Calculated properties

Mo (space group Im-3m, no. 229), defect pair of tungsten and off-center fluorine, each replacing one molybdenum atom,, 108-site cell, d_pair = 2.35 Å, site-to-site distance 2.73 Å, 1 host neighbor in common, CN(F–Mo) = 4 by RPBE on rescaled r2SCAN geometries (remark: the same calculation in r2SCAN missed its lab check on indium's pairs in Cu and Ag; may include binding to the vacancy beside F) => pair binding energy (positive when binding is favorable) -0.146 eV
Ru (elemental ruthenium) (space group P6_3/mmc), Cl-F pair (both atoms off-center substitutionals on Ru sites), supercell of 96 sites, Cl and F 2.56 Å apart on sites 2.65 Å apart, no host atom adjacent to both, 4 Ru around Cl, 3 Ru around F by r2SCAN (remark: this method missed its lab check on indium's pairs in Cu and Ag; may include binding to the vacancies beside the guests) => pair binding energy (positive when binding is favorable) 1.488 eV
V single atom on defective free-standing 1H-MoSe₂ monolayer with a four-atom vacancy (1 Mo + 3 neighbouring Se) cut from the upper side by HSE06+rVV10 on r2SCAN+rVV10 geometries (remark: the same calculation in r2SCAN+rVV10 missed its lab check) => E_ads at the most favorable site, referenced to the isolated atom, positive for binding 5.35 eV, transition-state energy for penetration relative to the free atom -4.59 eV, most favourable site energy, adatom on the perfect sheet taken as zero -3.75 eV, saddle-point energy for permeation through the sheet, relative to an adatom on the pristine sheet -2.98 eV
Ir (space group Fm-3m, no. 225), off-center O_Ir paired with off-center S_Ir, 108-site supercell, r = 2.92 Å, lattice-site spacing 2.72 Å, no neighbours of the host in common, O with 3 Ir neighbours, S with 4 Ir neighbours by RPBE on rescaled r2SCAN geometries (remark: the same calculation in r2SCAN missed its lab check on indium's pairs in Cu and Ag; may include binding to the vacancies beside the guests) => pair binding energy (positive when binding is favorable) 0.764 eV
Al (space group Fm-3m, no. 225), Mn_Al-N_i pair, supercell size: 108 sites by PBEsol on rescaled r2SCAN geometries (remark: not checked against measurements; may not be converged with the k-mesh) => E_bind for the most energetically favourable geometry found (positive if bound) 0.067 eV
Rh (space group Fm-3m, no. 225), Cu_Rh-O_i pair, 108-site cell, 1.84 Å separation, no common host neighbours, O with 3 Rh neighbours by RPBE on rescaled r2SCAN geometries (remark: not checked against measurements) => pair binding energy (positive when binding is favorable) 0.294 eV
Cu (space group Fm-3m), Al-Mo pair (Al on Cu's site and Mo on Cu's site), 108-site supercell, 3.54 Å apart, on lattice sites 3.57 Å apart, sharing 4 host neighbours by r2SCAN (remark: this method missed its lab check on indium's pairs in Cu and Ag; may not be converged with the k-mesh) => pair binding energy (positive when binding is favorable) 0.049 eV
single boron atom on a suspended single-layer 1H-WS₂ membrane with one sulfur atom missing from its upper side by RPBE-D3(0) on r2SCAN+rVV10 geometries (remark: barely checked against measurements) => adsorption energy E_ads at the most favourable site (referenced to the free atom, positive means bound) 4.91 eV, energy of the most stable site referenced to the pristine-sheet adatom -2.88 eV
single Cd atom on suspended single-layer InSe with one V_Se in the top face by r2SCAN+rVV10 (remark: this method missed its lab check; a lower state that displaces an atom of the sheet isn't counted) => E_ads at the most favorable site, referenced to the isolated atom, positive for binding 0.34 eV, E_f at the lowest-energy site (μ_Cd = bulk Cd) 0.99 eV, most favourable site energy, adatom on the perfect sheet taken as zero -0.14 eV
NiSi (space group Pnma, no. 62), As_Si–O_Ni pair with O off-center, MnP-type lattice, 96-site simulation cell, pair at r = 2.91 Å, nominal site separation 2.26 Å, coordination shells share no host atoms, 3 Si around O by r2SCAN (remark: not checked against measurements; may include binding to the vacancy beside O) => pair binding energy (positive when binding is favorable) 0.531 eV
single Pb atom on Te-deficient freestanding monolayer 1H-MoTe₂, one Te atom removed from the top surface by r2SCAN+rVV10 (remark: this method missed its lab check) => E_ads at the most favorable site, referenced to the isolated atom, positive for binding 3.68 eV, transition-state energy for penetration relative to the free atom 0.64 eV, E_f at the lowest-energy site (μ_Pb = bulk Pb) -0.58 eV, energy at the through-sheet saddle point with respect to bulk lead 3.74 eV, most favourable site energy, adatom on the perfect sheet taken as zero -2.55 eV, saddle-point energy for permeation through the sheet, relative to an adatom on the pristine sheet 1.77 eV
one In atom on free-standing pristine monolayer 1H-WSe2, at 6% biaxial tension by rev-vdW-DF2 on r2SCAN+rVV10 geometries (remark: the same calculation in r2SCAN+rVV10 missed its lab check) => E_ads at the most favorable site, referenced to the isolated atom, positive for binding 1.52 eV, transition-state energy for penetration relative to the free atom 1.50 eV
one Br atom on free-standing monolayer h-BN with a six-atom hole (one ring) by RPBE-D3(0) on r2SCAN+rVV10 geometries (remark: barely checked against measurements) => adsorption energy E_ads at the most favourable site (referenced to the free atom, positive means bound) 3.23 eV, relative energy at the most stable site, ½ Br₂ reference -2.11 eV, energy of the most stable site referenced to the pristine-sheet adatom -2.75 eV
one Nb atom on a free-standing 1H-MoTe₂ sheet with an O impurity on one Te site of the upper surface by HSE06+rVV10 on r2SCAN+rVV10 geometries (remark: the same calculation in r2SCAN+rVV10 missed its lab check) => E_ads at the most favorable site, referenced to the isolated atom, positive for binding 6.06 eV, most favourable site energy, adatom on the perfect sheet taken as zero -3.75 eV
Nb (space group Im-3m), Ti-O pair (Ti on Nb's site and interstitial O), 108-site supercell by RPBE on rescaled r2SCAN geometries (remark: not checked against measurements) => E_bind for the most energetically favourable geometry found (positive if bound) 0.478 eV
AlRu (space group Pm-3m, no. 221), Si_Al-O_i pair, CsCl-type structure, 108-site supercell, separation 3.36 Å, no shared host neighbours, O with 2 Al neighbours by RPBE on rescaled r2SCAN geometries (remark: not checked against measurements) => pair binding energy (positive when binding is favorable) -0.059 eV
one Pt atom on a suspended 1H-MoS₂ monolayer having a single upper-face S vacancy, with 4% biaxial tensile strain by r2SCAN+rVV10 (remark: this method missed its lab check) => E_ads at the most favorable site, referenced to the isolated atom, positive for binding 6.26 eV, transition-state energy for penetration relative to the free atom -2.47 eV, E_f at the lowest-energy site (μ_Pt = bulk Pt) -0.15 eV, energy at the through-sheet saddle point with respect to bulk platinum 3.64 eV, most favourable site energy, adatom on the perfect sheet taken as zero -2.86 eV, saddle-point energy for permeation through the sheet, relative to an adatom on the pristine sheet 0.93 eV
Al₂Cu (space group I4/mcm, no. 140), Si_Cu-O_i pair, θ structure, 96-site cell, d = 3.09 Å, 2 host atoms neighbouring both, O with 4 Al neighbours by PBEsol on rescaled r2SCAN geometries (remark: not checked against measurements; the lone Si has another site of nearly the same energy) => pair binding energy (positive when binding is favorable) -0.001 eV
one Pb atom on free-standing monolayer 1H-MoSe2 with two Se vacancies, one in each face and as close as they can be by RPBE on r2SCAN+rVV10 geometries (remark: the same calculation in r2SCAN+rVV10 missed its lab check) => E_ads at the most favorable site, referenced to the isolated atom, positive for binding 2.10 eV, most favourable site energy, adatom on the perfect sheet taken as zero -1.55 eV
one F atom on free-standing monolayer 1H-MoS2 with two S vacancies, one in each face and as close as they can be by HSE06-D3(BJ) on r2SCAN+rVV10 geometries (remark: barely checked against measurements) => adsorption energy E_ads at the most favourable site (referenced to the free atom, positive means bound) 4.50 eV, relative energy at the most stable site, ½ F₂ reference -3.75 eV, energy of the most stable site referenced to the pristine-sheet adatom -3.37 eV
one Ca atom on free-standing monolayer 1T-PtS2 with two S vacancies, one in each face and as close as they can be by RPBE on r2SCAN+rVV10 geometries (remark: the same calculation in r2SCAN+rVV10 missed its lab check; the empty opening is metastable) => E_ads at the most favorable site, referenced to the isolated atom, positive for binding 4.10 eV, transition-state energy for penetration relative to the free atom -1.81 eV, most favourable site energy, adatom on the perfect sheet taken as zero -2.04 eV, saddle-point energy for permeation through the sheet, relative to an adatom on the pristine sheet 0.25 eV
one Sc atom on free-standing monolayer 1H-MoSe2 with a vacancy of one Mo and three of its Se neighbours (cut from the upper face) by RPBE on r2SCAN+rVV10 geometries (remark: the same calculation in r2SCAN+rVV10 missed its lab check) => E_ads at the most favorable site, referenced to the isolated atom, positive for binding 5.60 eV, most favourable site energy, adatom on the perfect sheet taken as zero -4.30 eV
single Sc atom on free-standing ML 1T-PtS₂ with a top-bottom S vacancy pair at the shortest possible separation by HSE06+rVV10 on r2SCAN+rVV10 geometries (remark: the same calculation in r2SCAN+rVV10 missed its lab check; the empty opening is metastable; a lower state that displaces an atom of the sheet isn't counted) => E_ads at the most favorable site, referenced to the isolated atom, positive for binding 6.62 eV, most favourable site energy, adatom on the perfect sheet taken as zero -2.20 eV
one Sr atom on a free-standing 1H-TaS₂ sheet with an O impurity on one S site of the upper surface by r2SCAN+rVV10 on rev-vdW-DF2 geometries (remark: this method missed its lab check; noisy, as this method makes the sheet falsely magnetic) => E_ads at the most favorable site, referenced to the isolated atom, positive for binding 5.79 eV, transition-state energy for penetration relative to the free atom -1.43 eV, most favourable site energy, adatom on the perfect sheet taken as zero -0.79 eV, saddle-point energy for permeation through the sheet, relative to an adatom on the pristine sheet 3.56 eV